Task: estimate the rev-vdW-DF2 result for an ordered monolayer of the phosphonic acid C18H39O3P (R-PO(OH)2 → RPO3H* + ½ H2, R = octadecyl) on bare θ-TaN(0001), ending in Ta (3.36 molecules per nm², 1 per cell) (remark: not checked against measurements).
Answer: substrate workfunction (WF) before SAM deposition 5.28 eV

Q: What does BEEF-vdW on rev-vdW-DF2 geometries give for an ordered monolayer of the sulfonic acid C10H5F17O3S (R-SO3H → RSO3* + ½ H2, R = 1H,1H,2H,2H-perfluorodecyl) on pristine Al(111) (3.63 molecules per nm², 1 per cell) (remark: not checked against measurements)?
A: The substrate workfunction (WF) before SAM deposition is 4.28 eV.

Task: estimate the r²SCAN+rVV10 on rev-vdW-DF2 geometries result for an ordered monolayer of the sulfonic acid C12H26O3S (R-SO3H → RSO3* + ½ H2, R = dodecyl) on pristine Ir(111) (5.24 molecules per nm², 1 per cell) (remark: not checked against measurements).
Answer: substrate workfunction (WF) before SAM deposition 5.64 eV